Q: What does r2SCAN+rVV10 give for Cu(NH3)2CO3 [P21/c, No. 14]?
A: The net magnetic moment μ is 0.00 μB per atom.

Task: estimate the r2SCAN+U result for CaVF4 [C2/c, No. 15].
Answer: net magnetic moment μ 0.50 μB per atom

Q: What does DFT-r2SCAN give for LaPuO2Te [I4mm, No. 107]?
A: The net magnetic moment μ is 1.00 μB per atom.

Q: What does r2SCAN+U give for tetragonal bilayer Ruddlesden–Popper La327?
A: The net magnetic moment μ is 0.25 μB per atom.

Q: What does r2SCAN+U give for K3NpF6 [P21/c, No. 14]?
A: The net magnetic moment μ is 0.40 μB per atom.

Q: What does DFT-r2SCAN give for LiCo5Se8 [F-43m]?
A: The net magnetic moment μ is 0.14 μB per atom.

Task: estimate the r2SCAN+U result for Sr5Mn4O10(CO3) [Pm, No. 6].
Answer: net magnetic moment μ 0.00 μB per atom

Q: What does DFT-r2SCAN give for Y7Mg2Co2 [Imm2, No. 44]?
A: The net magnetic moment μ is 0.00 μB per atom.

Task: estimate the r2SCAN+U result for SrCoF4 [Ama2, No. 40].
Answer: net magnetic moment μ 0.00 μB per atom

Task: estimate the r2SCAN+U result for CsCaNpBr6 [P-31c].
Answer: net magnetic moment μ 0.44 μB per atom

Q: What does DFT-r2SCAN give for Sc5InGa2 [I4/mcm, No. 140]?
A: The net magnetic moment μ is 0.16 μB per atom.

Task: estimate the DFT-r2SCAN result for Pu2(CN2)3 [C2/m].
Answer: net magnetic moment μ 0.00 μB per atom

Task: estimate the DFT-r2SCAN result for Sc2NiAs [Amm2, No. 38].
Answer: net magnetic moment μ 0.00 μB per atom

Task: estimate the DFT-r2SCAN result for Ba7Sr2Ag2 [Cm, No. 8].
Answer: net magnetic moment μ 0.00 μB per atom

Q: What does DFT-r2SCAN give for ZrMn3Rh4 [Im-3m, No. 229]?
A: The net magnetic moment μ is 1.71 μB per atom.

Task: estimate the r2SCAN+U result for U2ClF6 [C2/m, No. 12].
Answer: net magnetic moment μ 0.56 μB per atom

Task: estimate the DFT-r2SCAN result for La3SnO3 [C2/m, No. 12].
Answer: net magnetic moment μ 0.05 μB per atom

Task: estimate the r2SCAN+U result for Li2MgMnF6 [R3].
Answer: net magnetic moment μ 0.50 μB per atom

Q: What does DFT-r2SCAN give for MnRu5Ir6 [Cmmm, No. 65]?
A: The net magnetic moment μ is 0.00 μB per atom.

Task: estimate the DFT-r2SCAN result for Sc6CoAl2 [P-62m, No. 189].
Answer: net magnetic moment μ 0.31 μB per atom

Q: What does DFT-r2SCAN give for Ti2Fe4GaAl [P4/mmm, No. 123]?
A: The net magnetic moment μ is 0.29 μB per atom.

Q: What does DFT-r2SCAN give for MnAu4 [I4/mmm, No. 139]?
A: The net magnetic moment μ is 0.00 μB per atom.
Experimentally, MnAu4 (Ni4Mo type, I4/m) has a saturation moment per atom of 0.83 μB (0 K, ordered state).

Task: estimate the DFT-r2SCAN result for Sr2AgMoO6 [P21/c, No. 14].
Answer: net magnetic moment μ 0.00 μB per atom

Q: What does DFT-r2SCAN give for Li2CaYF8 [I-4, No. 82]?
A: The net magnetic moment μ is 0.08 μB per atom.